DFT results

Compound; Case; Theory; Remark; Isotropic hyperfine constant A_iso of ¹¹⁵In [MHz]; Principal ¹¹⁵In hyperfine coupling constant of least magnitude [MHz]; ¹¹⁵In hyperfine interaction along the principal axis of second-strongest coupling [MHz]; ¹¹⁵In A-tensor principal value (largest by absolute value) [MHz]
amorphous InGaZnO4 of low density (4.75 g/cm³); "In atom (neighbours O at 2.05, 2.09, 2.09 and 2.15 Å; H at 1.85 Å; nearest metal Ga at 2.91 Å; 1.85 Å from the defect) at interstitial H (charge 0; as H on metal; nearest metals In at 1.8 Å, Ga at 3.0 Å, Ga at 3.6 Å, Zn at 3.6 Å and Zn at 4.3 Å)"; r2SCAN meta-GGA; "a learned potential made the glass; the structure isn't a minimum in HSE06; this method's Ga and In couplings were 30 to 70% too small in two measured radicals; the isotropic part lacks core polarization; this form is never the stable one in HSE06"; -919; -888; -913; -956